Computed values

When AsCd2MgP (space group P3m1) is calculated with SCAN, the volume is 21 Å³ per atom.

We ran GGA-PBEsol on GeSiO4 (space group Cmmm) and found that its a is 6.062 Å, its cell length b is 6.129 Å, its lattice parameter c is 2.785 Å, its theoretical density is 5.286 g cm⁻³, its mean NN distance is 1.809 Å and its distance from germanium to the closest atom in its first coordination shell is 1.859 Å.

We ran GGA-PBE on HfV4N5 (space group Immm) (on the lattice of HfTi4N5) and found that its calculated band-gap energy is 0.0 eV.

When an ultrathin sheet of SSeSn2 is calculated with GGA-PBE (remark: doubtful), the ionisation energy is 4.6 eV.